Compound  Space group  System  Functional  Distance between the Mo-Mo neighbours that the load stretches most (at 11.2% tensile strain) [Å]  Distance between the Mo-Mo neighbours that the load stretches most (at 12.5% tensile strain) [Å]  Distance between the Mo-Mo neighbours that the load stretches most (at 13.8% tensile strain) [Å]  Distance between the Mo-Mo neighbours that the load stretches most (at 15% tensile strain) [Å]
Mo  Im-3m  ordered alloy with Fe on 1 of 16 Mo sites, neutral Mo15Fe cell of symmetry Pm-3m, in tension along [100], other stresses relaxed  r²SCAN  3.504  3.537  3.577  3.586